Computed values

formula; space group; system; method; remark; result
amorphous HfO2 with a surface F coverage of 6.7 nm⁻²; -; "band of the antisymmetric Hf-O stretch of O bonded to three Hf (mixed with the Hf-F stretch of F bonded to Hf; one mode per cell), cell covering 1.2 square nanometres"; r²SCAN+rVV10; "such values missed their lab check in r2SCAN+rVV10; one small patch, and a learned potential made the glass"; wave number (harmonic) 693 1/cm
hydrolytic Si–Br bond cleavage by aqueous acid (H3O⁺) in the Si(SiH3)3–Br cluster model of halogen-etched Si; -; 1 further explicit water, etchant at 1 mol/L, associative path; LC-ωPBE-D3(BJ)/SMD//B3LYP-D4; "this method missed its lab check; no saddle was found, so a constrained structure stands in for it; with so few waters the separated reactants lie too high, so the etchant seems too reactive"; "ΔG_TS1 relative to the sum of the isolated reactants (Si–O bond making, T = 25 °C) 85.9 kJ/mol; G_rel(TS2) at 25 °C (Si–Br bond rupture, isolated reactants = 0) 122.0 kJ/mol"
gaseous AlF3(CO); -; name: carbonyltrifluoroaluminium; binary-encounter-Bethe (BEB) theory on G0W0 levels//ωB97X-D3(BJ); this method missed its lab check; maximum total electron ionization cross section σ_max 8.25 Å²
three-pulse thermal ALD process for Al3Ti with Ti(CH3)Cl3 first, Al(CH3)2Cl second and H2 third on Al-terminated Al3Ti(110); -; doses: 10 Pa for 2 s then 100 Pa for 10 s then 100 Pa for 10 s, with 5 s purges; a mean-field microkinetic model on r²SCAN+rVV10//rev-vdW-DF2 (worse than guessing on published processes); "this model missed its lab check; growth from the precursor alone may be false; the model has no sink for the precursor's carbon, so any that stays limits growth; saturation is unsure, as dense layers rebuild the surface; the cycles deposit an excess of the co-reactant's metal, off the film's composition, with solid C favoured; the amount may depend on the film's assumed reach; the co-reactant alone keeps depositing its own metal"; net per-cycle Ti growth at 400 °C 10 atoms/nm²
second transition state in the aqueous oxidation of the Si-As bond of SiH2(OH)-AsH2 (a cluster model of arsenic-doped silicon) by H2O2 with HF; -; "3 further explicit waters, etchant at 1 mol/L, its parts already together, multistep oxidation; at this point: As-O forms, Si-As breaks, O-O breaks and 2 H transfers"; B3LYP-D4/C-PCM; -; "Si(central)–As(leaving) bond length 2.543 Å; magnitude of the imaginary wavenumber 179 1/cm"
unsupported 2-cation-layer slab model of the rutile (P42/mnm) SnO2 (110) surface; -; without adsorbed species; r²SCAN+rVV10; "the same calculation in HSE06 missed its lab check; the k-mesh can miss a band edge"; mean bulk-based ionization potential (IP) of the top and bottom surfaces 8.34 eV
As vacancy near where Al2O3 meets the cation-terminated (001) face of In0.5Ga0.5As; -; site 7.9 Å inside In0.5Ga0.5As from interface 1, where the upper (001) face of In0.5Ga0.5As, terminated by cations, meets Al2O3, with 2 Ga and 2 In nearest neighbours; DFT-HSE06; "one site in one model; one charge is only metastable; not converged with the cell's size; this method missed its lab check; includes rebonding"; mass-weighted structural difference between the equilibrium geometries in charge states +1 and -1 12.2 amu^½ Å
wurtzite ZnO; P63mc; Ag on Zn's site next to Na on Zn's site, in its lowest form at each charge; DFT-HSE06; not checked against measurements; "(0/-) thermodynamic transition level above the valence band edge 0.69 eV; dε(0/-1)/dP, referenced to the VBM -6 meV/GPa; pressure coefficient of the depth of the (0/-1) charge transition level below the conduction band edge 22 meV/GPa"
Pca2_1 ZrO2 (001) slab in vacuum (6 cation layers); -; c as the polar axis, 1×2 supercell of area 53 Å², positive and negative faces capped with 2 OH⁻ and 2 H⁺ respectively, 1 Zr replaced by Hf in the cation layer nearest the negative face; one-shot HSE06 on r²SCAN+rVV10 orbitals and geometries; "not checked against measurements; sensitive to the arrangement of H; the k-mesh can miss a band edge"; "ionization potential E_vac − E_VBM at the positively polarized surface 7.55 eV; ionization energy of the negative polar surface 6.65 eV; Eea (positively polarised face) 2.22 eV; electron affinity of the negative polar surface 1.31 eV; calculated bandgap energy (counting any surface states) 5.34 eV"
a-InGaZnO4 surface at a coverage of 6.9 OH/nm²; -; "gain peak (mostly the O-H stretch of hydrogen-bonded OH bonded to Ga and In; the higher in wavenumber of 2 such) in the infrared difference spectrum (after less before, reacting groups only, field normal to the surface, 20 cm-1 line width) of the step O-H* + O-WF5* → (O)2WF4* + HF (earlier: WF6 binds at O-H and loses F as HF), cell covering 1.2 square nanometres"; r²SCAN+rVV10; "such values missed their lab check in r2SCAN+rVV10; one small patch, and a learned potential made the glass; the product may have lower forms"; wave number (harmonic) 3576 1/cm
wet-etch step in which aqueous NH2O⁻ breaks the Si-Ge bond of the SiGe cluster model SiH(GeH3)(OH)-GeH3; -; associative alternative to the lowest reaction path identified, at 1 M etchant with 3 more explicit waters; ωB97M-V/SMD//B3LYP-D4; "this method missed its lab check; ωB97M-V's barriers for Ge and SiGe are far above those from measured etch rates"; Gibbs free energy barrier at 25 °C (largest rise from the reactants or any preceding minimum) 49.0 kJ/mol
hydroxylated MgO(111) (13.1 bridging OH/nm²); -; In atom (bonded to 3 C, and to O of the surface) of intact adsorbed InMe3, at a coverage of 1.09/nm²; PBEsol ΔSCF on r²SCAN+rVV10 geometries; "its lab check passed, but had no case like this; its calibration, in a metal, may not carry over"; In 3d5/2 BE (vs. E_vac of the adsorbate-free surface, one-point calibration to experiment) 447.23 eV